Calculated properties

low quartz (SiO2), complex of Li in an interstitial position and C incorporated on the O sublattice (Li_i–C_O), charge 0, C1 symmetry, local vibrational mode: the highest of 2 found about its light atoms, in a phonon gap / DFT-r2SCAN (remark: its lab check passed, but had no case like this; further local modes may be missing) / isotope shift of the harmonic wavenumber (¹³C in place of ¹²C at the defect's C): -28.7 cm-1
InGaZnO4 quenched into the amorphous state at 270 K ps⁻¹, In atom (bonded to 5 O and 1 H; to 6 O without the defect; 2.11 Å from the defect) at an O vacancy holding one H (charge +1; as H on metal; the missing O was bonded to 2 In and 2 Zn; nearest metals Zn at 2.0 Å, Zn at 2.0 Å, In at 2.1 Å, Zn at 3.2 Å and Ga at 3.3 Å) / LAK on r2SCAN geometries (remark: such values missed their lab check, which had only other elements; a learned potential made the glass; includes a lasting rearrangement of the glass; the sign means little, as η is near 1) / quadrupole coupling C_Q of ¹¹⁵In: -245 MHz
CH3CHNCH3* on Cu(111) / RPBE//rev-vdW-DF2 (remark: the same calculation in rev-vdW-DF2 missed its lab check) / adsorption energy (negative if bound): 0.20 eV / formation energy (against CH4(g), NH3(g) and H2(g)): 4.01 eV
the gas-phase reaction CH3CH2SH + Si(O)(OSiH3)3 → CH2CH2SH + Si(OH)(OSiH3)3, second reactant: a molecular model of a non-bridging oxygen, which is an Si-O radical; surface modeled: silica / ωB97X-D3(BJ) / C-H distance (reacting bond in the first reactant): 1.10 Å / C-H Mayer bond order (reacting bond in the first reactant): 0.97 / Hirshfeld charge on the C at the reaction site in the first reactant: -0.12 e
amorphous silicon oxycarbide with 9% C and no H (modelled as Si42C10O64), reaction Si-O + H2 → Si-H + H-O of one molecule with one Si-O bond, at one 1.61 Å bond picked as typical, with the attacked Si bonded to 4 O, and the leaving O to 2 Si at an angle of 121° to the bond / r2SCAN on r2SCAN+rVV10 geometries (remark: the same calculation in r2SCAN+rVV10 missed its lab check on reaction energies; the glass is a bond-switching model; the attacked bond doesn't fully break) / reaction energy (from the free gas and the empty glass, negative if favourable): 1.72 eV
wurtzite AlN, complex of a N vacancy and Mg incorporated on the Al sublattice (V_N–Mg_Al), lowest formation energy configuration for each q / DFT-r2SCAN (remark: not checked against measurements) / relaxation volume (charge 0): 2.7 Å³ / slope of the formation energy with tensile biaxial strain in the (001) plane (charge 0): -74 meV/% / slope of the formation energy with tensile strain under uniaxial stress along [100] (charge 0, minimum over orientations): -28 meV/% / slope of the formation energy with tensile strain under uniaxial stress along [100] (charge 0, maximum over orientations): -22 meV/%
a-InGaZnO (In:Ga:Zn = 1:2:1) with one O atom replaced by N, oxygen position formerly bound to two gallium atoms at 1.84 and 1.93 Å, indium at 2.10 Å and zinc at 2.30 Å / DD-PBE0 (remark: a learned potential made the glass; not checked against measurements, and a related check on crystals missed; one site in one model) / reaction energy of filling the O vacancy (negative if favourable) (from ½N2, charge 0 when empty and -1 when filled, Fermi level at the conduction band minimum): -0.64 eV / reaction energy of filling the O vacancy (negative if favourable) (from ½N2, charge +2 when empty and -1 when filled, Fermi level at the conduction band minimum): -2.27 eV
gas-phase dissociative electron attachment e⁻ + GaMe(nPr) → Ga(nPr) + CH3⁻ / r2SCAN-D4//ωB97X-D3(BJ) (remark: not checked against measurements) / thermochemical threshold energy at 0 K: 1.62 eV